First-principles data

We ran r²SCAN on a T4-type C adatom (directly above a second-layer C) with a dangling bond backed by three Si, near nitrided SiO2 on the polar faces of 4H-SiC (0.5 Å into the amorphous SiO2 from interface 1, the Si face, (0001), of 4H-SiC against nitrided SiO2, total charge 0, reaction: C-H → bare C + H in a nearby bond) (remark: one path at one site in one model; the climb out of an intermediate well exceeds this barrier; more than one step, with one saddle converged; a lower spin state wasn't relaxed; the same calculation in HSE06 missed its lab check) and found that its reverse barrier is 0.22 eV.
We ran rev-vdW-DF2//r2SCAN+rVV10 on the ligand transfer F* + SiCl4 → Cl* + SiFCl3, which hands Cl to a top Li atom (originally bonded to 5 F) on (100)-oriented LiF surface (1.18 nm² supercell) (remark: r2SCAN+rVV10 missed its lab check on barriers; a higher saddle may lie on the way; a lower path may exist; the saddle covers only a later part of the step; the saddle covers only part of the step) and found that its reverse barrier (from the adsorbed products) is 1.09 eV.